{"formula": "Ru4V3Sc", "sg": "P4/mmm", "xc": "PBEsol", "density of states within about 0.4 eV of the Fermi level [states/eV per atom]": 1.224}
{"formula": "Pt4MoHfSi6", "sg": "Pm", "xc": "LDA", "density of states within about 0.4 eV of the Fermi level [states/eV per atom]": 0.284}
{"formula": "TiTaV2Ge2", "sg": "P4mm", "case": "Sc substituting for Ta, 1 in 4", "xc": "PBEsol", "density of states within about 0.4 eV of the Fermi level [states/eV per atom]": 0.523}
{"formula": "La2Pd3Si3", "sg": "Pmmn", "case": "Pt substituting for Pd (site 1 of 3), 1 in 12", "xc": "r2SCAN", "density of states within about 0.4 eV of the Fermi level [states/eV per atom]": 0.548}
{"formula": "Sr2Ir4ZnSn3", "sg": "P-4m2", "xc": "BEEF-vdW", "density of states within about 0.4 eV of the Fermi level [states/eV per atom]": 0.424}
{"formula": "C15 Rh2Lu", "case": "neutral Lu on the Rh site (Lu(Rh)), 24-atom cell", "xc": "r2SCAN", "density of states within about 0.4 eV of the Fermi level [states/eV per atom]": 0.746}
{"formula": "Pt2Ge", "sg": "P31m", "xc": "r2SCAN", "density of states within about 0.4 eV of the Fermi level [states/eV per atom]": 0.229}
{"formula": "Sr2RhPt3Si4", "sg": "P-4m2", "xc": "HSE06", "density of states within about 0.4 eV of the Fermi level [states/eV per atom]": 0.356}
{"formula": "ZnIr5Mg2B2", "sg": "P4/mbm", "case": "neutral Ir on the Zn site (Ir(Zn)), 40-atom cell", "xc": "r2SCAN+SOC", "density of states within about 0.4 eV of the Fermi level [states/eV per atom]": 0.399}
{"formula": "Ag7Co9", "sg": "P3m1", "xc": "r2SCAN", "density of states within about 0.4 eV of the Fermi level [states/eV per atom]": 0.663, "spin polarisation near the Fermi level [%]": -60.93, "largest spin moment on one atom [μB]": 2.034}
{"formula": "Au4AgMgCa", "sg": "I-4m2", "xc": "HSE06", "density of states within about 0.4 eV of the Fermi level [states/eV per atom]": 0.284, "energy of mixing from CaMgAg5 and CaMgAu5 in the I-4m2 structure [meV/atom]": -38.74}
{"formula": "AlMn", "sg": "Pm-3m", "xc": "HSE06", "density of states within about 0.4 eV of the Fermi level [states/eV per atom]": 0.332, "spin polarisation near the Fermi level [%]": -58.36, "largest spin moment on one atom [μB]": 3.935, "expt.": "AlMn (τ, P4/mmm): ordered moment 1.94 μB (for Mn)"}
{"formula": "V2HfH4", "sg": "I41/a", "case": "Ni-on-vanadium substitution (Ni(V)), 25% Ni", "xc": "MN12-L", "density of states within about 0.4 eV of the Fermi level [states/eV per atom]": 0.423}
{"formula": "ordered Sn0.375Ge0.625", "sg": "Cm", "xc": "WC", "density of states within about 0.4 eV of the Fermi level [states/eV per atom]": 0.088}
{"formula": "AlTiN", "sg": "I-4m2", "case": "Zr-on-Ti substitution (Zr(Ti)), 1 in 10", "xc": "r2SCAN", "density of states within about 0.4 eV of the Fermi level [states/eV per atom]": 0.479}
{"formula": "Sn5SiGe6", "sg": "P1", "case": "Bi-on-Sn substitution (Bi(Sn)) (next to 3 Ge and 1 Sn), 1 in 10", "xc": "PBEsol", "density of states within about 0.4 eV of the Fermi level [states/eV per atom]": 0.183}